D022 TaPd3 in I4/mmm was studied in PET-OMAD-S (machine-learned potential), where its bulk elastic modulus equals 221 GPa.
orthorhombic ZnSiN2 in Pna2_1 (shear strain of +1.8% between the [100] and [010] directions) was studied in PBEsol, where its calculated Eg equals 3.39 eV.
Within r²SCAN, Co2ZrGe3 in I4/mmm (biaxially strained by -2% in the (001) plane) is found to have a mean atomic volume of 14.8 Å3/atom.
Cd5MgS2Te4 in P3m1 was studied in PBEsol, where its a equals 4.429 Å, its c-axis lattice parameter equals 21.66 Å, its mass per unit volume equals 5.237 g/cm³ and its average nearest-neighbour interatomic distance equals 2.649 Å.
Fe5CoRh2 in P4/mmm was studied in r²SCAN (remark: doubtful: it includes the strain energy of another functional's geometry), where its E_f equals -0.18 eV atom⁻¹.
wurtzite-kesterite ZnAg2SiS4 was studied in PBEsol+D3, where its orientationally averaged effective hole mass (harmonic average) equals 0.899 mₑ.
GaZnNi2Fe4 in P-4m2 was studied in MS-B86bl, where its total magnetic moment per atom equals 1.23 Bohr magnetons per atom.
Within WC, Ba3MoN3 in Cmcm is found to have a density of states N(E) averaged over approximately EF ± 0.4 eV of 0.395 states/eV per atom.
Within r²SCAN, Sn3Ge2Si in P3m1 (biaxially strained by -1.5% in the (0001) plane) is found to have a mean atomic volume of 27.8 Å3/atom.
Pd2AuSn in P4/mmm was studied in HSEsol (remark: doubtful: it relaxed to a cell whose proportions differ from the given one's by over 8%), where its Debye temperature from elastic constants equals 205.6 K.
BaMoSbO6 in P-31c was studied in PET-OMat-S (machine-learned potential), where its lowest optical-branch frequency at the BZ center (negative for an imaginary mode) equals 57.88 cm-1.
Within r²SCAN, Ru3WZr2Si3 in Amm2 (biaxially strained by -3% in the (001) plane) is found to have a mean atomic volume of 14.7 Å3/atom.
Within r²SCAN, Y3Te2Se2 in C2/m is found to have a bulk elastic modulus of 48 GPa.
Within r²SCAN, Si4CSn3 in Pmm2 (-2% biaxial strain in the (001) plane) is found to have a density of states N(E) averaged over approximately EF ± 0.2 eV of 0.125 states/eV per atom, a ΔE vs. the undeformed cell of 7.300 meV atom⁻¹ and a half-trace of the in-plane stress tensor (compression negative) of -2.715 GPa.
AuCuBa4Sb2 in P4/mmm was studied in LDA, where its CBM effective mass equals 0.15 mₑ.
CuAuBa2As2 in P-6m2 (pressurized to 8 GPa) was studied in OFR2, where its density of states N(E) averaged over approximately EF ± 0.2 eV equals 0.086 states/eV per atom.